Crystal & Case & Method & Remark & ²⁷Al Fermi contact coupling A$_{iso}$ [MHz] & ²⁷Al anisotropic hyperfine constant b (A∥ = a + 2b) [MHz] \\
\hline
wurtzite AlN & substitutional platinum on the aluminum site (PtAl), charge 0, spin 3/2, about C3v symmetry, nucleus: Al with 4 N at 1.88 to 1.89 Å, 3.14 Å from the atom with the most spin, mean of 3 alike & PBEsol on HSE06 geometries & the isotropic part lacks core polarization & 1.29 & 0.54 \\
sapphire (Al$_2$O$_3$) & substitutional mercury on the aluminum site (HgAl), charge +2, spin 1/2, about C1 symmetry, nucleus: Al with 6 O at 1.84 to 1.99 Å, 1.87 Å from the atom with the most spin & PBEsol on HSE06 geometries & the isotropic part lacks core polarization & -7.61 & 0.85 \\